Simulation summary

Hg2ZnSb2 in No. 156 | TM (remark: doubtful: the cell isn't fully relaxed) | D(E) averaged from about 0.2 eV below to about 0.2 eV above EF: 0.371 states/eV per atom
Ba2IrRuIn4 in No. 38 | BLYP | D(E) averaged from about 0.2 eV below to about 0.2 eV above EF: 0.643 states/eV per atom
TiNiGe in No. 189, +1.6% biaxial (10-10) strain at constant perpendicular cell length | DFT-r2SCAN | D(E) averaged from about 0.2 eV below to about 0.2 eV above EF: 0.623 states/eV per atom | strain energy: 7.883 meV/atom | mean in-plane stress (negative in compression): 5.792 GPa
MgCuZn2Se4 in I-42m, +1% uniaxial strain along [100] | DFT-PBEsol (remark: doubtful: the average over energy may be far from the value at the Fermi level itself, and can even change the other way) | D(E) averaged from about 0.2 eV below to about 0.2 eV above EF: 0.617 states/eV per atom
Li2CdGe in No. 225 | DFT (LDA) | D(E) averaged from about 0.2 eV below to about 0.2 eV above EF: 0.309 states/eV per atom | Fermi-surface average of vF: 9.134 10⁵ m/s | shear modulus (VRH average): 28.52 GPa | modulus of elasticity (Hill average): 73.22 GPa | elastic stiffness constant C11: 69.19 GPa | elastic stiffness constant C12: 49.91 GPa
Co2PdSi2 in No. 127 | AM05 | D(E) averaged from about 0.2 eV below to about 0.2 eV above EF: 0.545 states/eV per atom
Ag7Al2 in No. 164 | DFT-r2SCAN | D(E) averaged from about 0.2 eV below to about 0.2 eV above EF: 0.270 states/eV per atom
AuCuZn2 in No. 59, (001) plane strained biaxially by -0.8% | HSEsol | D(E) averaged from about 0.2 eV below to about 0.2 eV above EF: 0.202 states/eV per atom
CoPt5Zn4 in No. 123, +1% biaxial (001) strain at constant perpendicular cell length | DFT-HSE06 | D(E) averaged from about 0.2 eV below to about 0.2 eV above EF: 0.209 states/eV per atom | spin polarization ratio near the Fermi energy: -5.18 % | maximum site-projected spin moment: 2.476 μB
LaNiO3 in No. 167, ε = +2.4% along [1-100], all other strain components zero | DFT-PBEsol (remark: doubtful: the average over energy may be far from the value at the Fermi level itself, and can even change the other way) | D(E) averaged from about 0.2 eV below to about 0.2 eV above EF: 0.406 states/eV per atom
SnTiSSe3 in Pm | DFT-HSE06 | D(E) averaged from about 0.2 eV below to about 0.2 eV above EF: 0.100 states/eV per atom
Ta3Ti5 in No. 155 | DFT-r2SCAN | D(E) averaged from about 0.2 eV below to about 0.2 eV above EF: 1.399 states/eV per atom